Compound, Symmetry, Case, Theory, Remark, ΔE vs. FCC [meV per atom]
Ru, "Im3̄m, no. 229", -, EAM (force field), -, 64.13
α-Ti, P63/mmc, -, LDA, doubtful: it includes the strain energy of another functional's geometry, -54.85
hcp Ag, P63/mmc, started as hcp, r²SCAN, doubtful: it includes the strain energy of another functional's geometry, 4.68
hexagonal close-packed Pt, -, -, r²SCAN, doubtful: it includes the strain energy of another functional's geometry, 66.76
Ni, P6/mmm, -, r²SCAN, doubtful: it includes the strain energy of another functional's geometry, 138.2
hcp Pd, "P6₃/mmc, no. 194", -, PBEsol, doubtful, 32.58
Ca, "Im3̄m, no. 229", -, PET-OMat-S (machine-learned potential), -, 21.18
bcc Cu, -, -, PBEsol, doubtful: it includes the strain energy of another functional's geometry, 35.09